DFT results

MoCrW [P-4m2, no. 115]
functional: PET-OMat-S (machine-learned potential)
K0: 240 GPa

Zr2Ag2Ga3Sn [Fmmm, no. 69]
functional: DFT-PBEsol
K0: 113 GPa

Y2SeO6 [I-42m]
functional: MACE-MPA-0 (machine-learned potential)
K0: 131 GPa

Pd2Cd [C2/m, no. 12]
functional: DFT-r2SCAN
K0: 142 GPa